Simulation summary

1. HgInPSe (R3m), (11-20) surface, 6.3 Å film: WC theoretical smallest direct gap 1.214 eV
2. In₇P₂As₄Sb (No. 8), Si_In (site 7 of 7), 1 in 21: LDA (remark: doubtful: it includes the strain energy of another functional's geometry) substitution energy E_sub 1.0 eV
3. WPO₅ (No. 15), N_O (site 1 of 3), 1 in 20: PBEsol DOS within ~0.4 eV of E_F 0.387 states/eV per atom
4. Ag9Zn2Al (P4/mmm): r2SCAN lattice parameter a 4.046 Å, unit-cell parameter c 12.13 Å
5. CaAu₂GaAl (No. 119): SevenNet-0 (machine-learned potential) softest optical mode frequency at q = 0 (negative if unstable) 11.95 cm-1
6. MgZn3O4 (I4/mmm), (100) surface, 6.4 Å film: HSE06 conduction band minimum below the vacuum level 3.0 eV
7. MgIrSn (No. 129): PBEsol V/N 19 Å^3/atom
8. Co₂V₂O₇ (cobalt pyrovanadate) (No. 12), (010) facet, 12.7 Å film: r2SCAN surface energy 0.6 J m-2